CaAu (space group Pnma), (102) surface
functional: r²SCAN
γ<sub>surf</sub>: 0.73 J m-2